Simulation summary

| formula | functional | remark | total-energy difference E − E_R3̄m [meV per atom] |
|---|---|---|---|
| Bi-V | rSCAN | doubtful: it includes the strain energy of another functional's geometry | 215.5 |